GaAl3P4 (space group P-43m), Na on Al's site, an ordered alloy
functional: DD-RSH-CAM
nearest-neighbour Na–P distance, charge state -1: 2.58 Å
Na displacement from the ideal lattice site, charge state -1: 0.19 Å
nearest-neighbour Na–P distance, charge state -2: 2.57 Å
Na displacement from the ideal lattice site, charge state -2: 0.02 Å